crystal; space group; system; method; result
Tm11Rh4In9; Cmmm; -; r²SCAN; "D_calc 9.86 g/cm^3; energy relative to competing phases -61 meV per atom; total density of states (TDOS) at EF 0.46 per eV per atom"
AgMnP2S6; C2, monoclinic; -; r2SCAN+rVV10; net magnetization 0.00 μB per atom
Hf2TiN3; P-3m1, trigonal; -; OFR2; E_f -1.87 eV atom⁻¹
ScIn2; Cmmm; (131) surface; r2SCAN+rVV10; surface energy σ 1.05 J/m^2